Computed values

When Co(CO)(NO) adsorbed on (110)-oriented, Al/Co-terminated CoAl after prior adsorption of 11.0 O atoms per nm² (0.91 nm² cell) is calculated with rev-vdW-DF2 (remark: this method missed its lab check on clean surfaces; the surface itself rearranges), the formation energy (against Co(s), CH4(g), H2O(g), NH3(g) and H2(g)) is 3.91 eV.

When thermal ALD growth of Ti₅Si₃ on Si,Ti-terminated Ti₅Si₃ (0001) with Ti(CH₃CH(CH₃)O)4 as the first reactant and SiH₄ as the second (doses: 10 Pa for 2 s then 100 Pa for 10 s, with 5 s purges) is calculated with a mean-field microkinetic model on r2SCAN+rVV10//rev-vdW-DF2 (worse than guessing on published processes) (remark: this model missed its lab check; the model has no sink for the precursor's carbon, so any that stays limits growth; no growth of Ti5Si3, with solid Ti2O3 favoured; that may be false, as this functional puts deposition too far uphill), the net Si growth per cycle (100 °C) is 0.00 atoms/nm², the net Ti growth per cycle (100 °C) is 0.00 atoms/nm², the net Si growth per cycle (200 °C) is 0.0098 atoms/nm² and the net Ti growth per cycle (200 °C) is 0.0067 atoms/nm².

When Ga hopping between interstitial positions in TaB₂ (P6/mmm) is calculated with RPBE on r2SCAN geometries (remark: not checked against measurements), the migration barrier (within the (001) plane) is 2.74 eV, the upper bound on the migration barrier (in all three dimensions) is 4.08 eV, the solution energy at the highest saddle (against bulk Ga) is 11.03 eV, the energy of the true interstitial above the lowest form, where it takes a host atom's site is 3.80 eV and the migration barrier as a true interstitial, never resting on a host atom's site is 0.30 eV.

We ran ωB97M(2) with measured sublimation enthalpies on the reaction Cu(hfac)2(g) + 3 (CH3)3CNH2(g) → Cu(s) + Hhfac(g) + 3 CH3C(CH2)CH3(g) + 3 HCN(g) + 2 CO(g) + 6 HF(g) (Hhfac: hexafluoroacetylacetone (enol), hfac: hexafluoroacetylacetonate) (remark: the same calculation in ωB97M-V missed its lab check) and found that its reaction enthalpy at 298 K is 4.33 eV.

When As on N's site next to P on N's site in wurtzite GaN (P63mc) (charge +1, spin 1/2, about C1 symmetry, nucleus: Ga with 3 N at 1.92 Å and 1 As at 2.35 Å, 2.35 Å from the atom with the most spin) is calculated with HSE06 (remark: the isotropic part lacks core polarization), the isotropic ⁶⁹Ga hyperfine coupling a is 72.0 MHz and the axial ⁶⁹Ga hyperfine coupling b (A∥ = a + 2b) is 27.7 MHz.

When a Si dangling bond back-bonded to three O atoms near the interface of SiO₂ on Si₀.₇₅Ge₀.₂₅(001) strained to Si (3.6 Å into the amorphous SiO2 from interface 2, total charge 0, reaction: Si-H + H2S → Si-SH + H2) is calculated with RPBE + transition-state theory with a kT/h prefactor (remark: one path at one site in one model; not checked against measurements), the log10 of the zero-point-corrected forward rate per second (at 125 °C) is -5.6 and the log10 of the zero-point-corrected forward rate per second (at 400 °C) is 2.2.

We ran RPBE ΔSCF on r2SCAN+rVV10 geometries on a surface Al atom (bonded to 7 Al, and to O of the adsorbate; 0.2 Å above the adsorbate-free surface's top heavy atom) beside intact adsorbed HCOOH on clean Al(111) (coverage 0.91 per nm²) (remark: its lab check passed, but had no case like this) and found that its core-level Al 2p3/2 binding energy (from the Fermi level, calibrated to one measured line) is 72.90 eV and its core-level Al 2p3/2 binding-energy shift (relative to the substrate's own line) is 0.25 eV.

When the band of the bend of OH bonded to In (mixed with the torsion of OH bonded to Si; the higher in wavenumber of 2 such; one mode per cell) at the reacting site after the step In-O-H* + HfCl4 → In-O-HfCl3* + HCl (earlier: InMe3 binds at O-H and loses Me as CH4, then H2O replaces the grafted group's Me with OH, releasing CH4 (twice)) on α-cristobalite SiO₂(101) surface with 4.9 single silanol groups per nm² (1.6 nm² cell) is calculated with r2SCAN+rVV10 (remark: such values missed their lab check in r2SCAN+rVV10; the product may have lower forms), the harmonic wavenumber is 901 cm-1 and the harmonic wavenumber with D in place of H is 679 cm-1.

When V_Ga near the HfO₂/(0001)-oriented GaN interface (6.1 Å into the GaN from interface 1, the Ga face, (0001), of GaN against HfO2, at a site bonded to 4 N) is calculated with r2SCAN (remark: one site in one model; not converged with the cell's size; the same calculation in HSE06 missed its lab check), the effective correlation energy U (charge -2) is 0.07 eV.

When the complex formed by H in an interstitial position and a substitutional Al impurity at the Zr site in monoclinic ZrO₂ (charge -1, spin 1/2, about C1 symmetry, nucleus: Zr with 7 O at 2.03 to 2.31 Å, 3.92 Å from the atom with the most spin) is calculated with PBEsol on HSE06 geometries (remark: hardly checked against measurements for such a metal; this charge is never the stable one; the orbital term is left out, and may be large; the isotropic part lacks core polarization), the axial ⁹¹Zr hyperfine coupling b (A∥ = a + 2b) is 1.34 MHz.

We ran LC-ωPBE-D3(BJ)/SMD//B3LYP-D4 on the oxidation of the Al–As bond in the AlAs cluster model Al(OH)₂(H₂O)-AsH₂ by H₂O₂ in aqueous solution (3 further explicit waters, etchant at 1 mol/L, multistep oxidation) (remark: this method missed its lab check; includes the metal's uptake of water; the metal may hold too few waters) and found that its Gibbs energy of the reactant complex relative to the separated reactants (25 °C) is -5.4 kJ/mol, its Gibbs energy of the first transition state relative to the separated reactants (Al-O forms, 25 °C) is 8.8 kJ/mol, its Gibbs energy of the first intermediate relative to the separated reactants (with the bond whole and a new group other than water on the metal, 25 °C) is 3.7 kJ/mol, its Gibbs energy of the second transition state relative to the separated reactants (2 H transfers, 25 °C) is 19.4 kJ/mol, its Gibbs energy of the second intermediate relative to the separated reactants (with the bond whole and a new group other than water on the metal, 25 °C) is -2.9 kJ/mol and its Gibbs energy of the third transition state relative to the separated reactants (As-O forms, Al-As breaks, O-O breaks and H transfer, 25 °C) is 69.9 kJ/mol.

When cleavage fracture on (11-20) planes in LiTaO₃ (R3c) (LiNbO3-type structure, a corrugated cut whose sides interlock by 0.72 Å, with O outermost on both sides) is calculated with r2SCAN (remark: on a k-mesh that may miss the band edges), the theoretical band gap (at a rigid opening of 0.15 Å) is 4.14 eV, the theoretical band gap (at a rigid opening of 0.3 Å) is 3.67 eV, the theoretical band gap (at a rigid opening of 0.45 Å) is 3.24 eV, the theoretical band gap (at a rigid opening of 0.6 Å) is 2.90 eV, the theoretical band gap (at a rigid opening of 0.8 Å) is 2.60 eV and the theoretical band gap (at a rigid opening of 1.05 Å) is 2.42 eV.